First-principles data

At the DFT (r2SCAN) level, the neutral point defect V_La (14-fold site) in La5GeSi2 (#69) (cell size N_atoms = 32) shows an average outward displacement of the defect's nearest neighbors of -0.035 Å and a largest displacement magnitude among host-lattice atoms of 0.190 Å.

According to DFT (PBEsol), the neutral point defect V_Mg in MgRuCo2C (#123) (cell size N_atoms = 30) has an average outward displacement of the defect's nearest neighbors of -0.059 Å and a largest displacement magnitude among host-lattice atoms of 0.184 Å.

At the DFT (r2SCAN) level, the neutral point defect V_Bi in Pd9CuBi2 (#123) (cell size N_atoms = 24) shows an average outward displacement of the defect's nearest neighbors of -0.050 Å and a largest displacement magnitude among host-lattice atoms of 0.106 Å.

At the DFT (r2SCAN) level, the neutral point defect Zn_Zr in ZrCoZnIn (#216) (cell size N_atoms = 32) shows an average outward displacement of the defect's nearest neighbors of -0.147 Å and a largest displacement magnitude among host-lattice atoms of 0.260 Å.

According to DFT (r2SCAN), the neutral point defect As_Al (site 2 of 5) in In2Al5As6Sb (#8) (cell size N_atoms = 42) has an average outward displacement of the defect's nearest neighbors of 0.140 Å and a largest displacement magnitude among host-lattice atoms of 0.191 Å.

According to DFT (r2SCAN), the neutral point defect V_Mo in Nb3Mo2 (#139) (cell size N_atoms = 25) has an average outward displacement of the defect's nearest neighbors of -0.040 Å and a largest displacement magnitude among host-lattice atoms of 0.051 Å.

At the DFT (r2SCAN) level, the neutral point defect V_Ge (site 4 of 4) in SnGe4 (#12) (cell size N_atoms = 30) shows an average outward displacement of the defect's nearest neighbors of -0.289 Å and a largest displacement magnitude among host-lattice atoms of 0.452 Å.

At the DFT (PBEsol) level, the neutral point defect V_Y in YNiCu (#51) (cell size N_atoms = 24) shows an average outward displacement of the defect's nearest neighbors of -0.007 Å and a largest displacement magnitude among host-lattice atoms of 0.448 Å.

At the DFT (r2SCAN) level, a neutral Ga vacancy in Ca2InGaN2 (P4mm) (24-atom cell) shows an average outward displacement of the defect's nearest neighbors of 0.235 Å and a largest displacement magnitude among host-lattice atoms of 0.235 Å.

At the HSE06+D3 level, the neutral point defect Al_B (next to 3 N) in Al3B3N5P (#8) (cell size N_atoms = 36) (remark: doubtful: the cells may differ in a second way, such as a distortion that only some of them made, so their differences needn't come from the stated change) shows an average outward displacement of the defect's nearest neighbors of 0.329 Å and a largest displacement magnitude among host-lattice atoms of 0.777 Å.

At the DFT (r2SCAN) level, a neutral Ba vacancy (site 2 of 2) in Ba3NbCr2O9 (P-3m1) (30-atom cell) shows an average outward displacement of the defect's nearest neighbors of 0.022 Å and a largest displacement magnitude among host-lattice atoms of 0.238 Å.

At the DFT (r2SCAN) level, the neutral point defect V_Te in Ir2AuTe4 (#227) (cell size N_atoms = 56) shows an average outward displacement of the defect's nearest neighbors of 0.177 Å and a largest displacement magnitude among host-lattice atoms of 0.453 Å.

At the rVV10 level, the neutral point defect V_O (site 1 of 4) in RuPb3O6 (#36) (cell size N_atoms = 40) shows an average outward displacement of the defect's nearest neighbors of 0.160 Å and a largest displacement magnitude among host-lattice atoms of 1.105 Å.

At the DFT (r2SCAN) level, the neutral point defect Cu_Nb (3-fold site) in Nb2CuCS2 (#156) (cell size N_atoms = 24) shows an average outward displacement of the defect's nearest neighbors of -0.007 Å and a largest displacement magnitude among host-lattice atoms of 0.157 Å.

At the DFT (r2SCAN) level, a neutral Al-on-Ru antisite (site 2 of 2) in Ru3CoNi2Al6 (I4/mmm) (24-atom cell) shows an average outward displacement of the defect's nearest neighbors of 0.072 Å and a largest displacement magnitude among host-lattice atoms of 0.072 Å.

At the DFT (r2SCAN) level, the neutral point defect V_O (site 1 of 2) in LiRuO3 (#12) (cell size N_atoms = 30) shows an average outward displacement of the defect's nearest neighbors of 0.159 Å and a largest displacement magnitude among host-lattice atoms of 0.224 Å.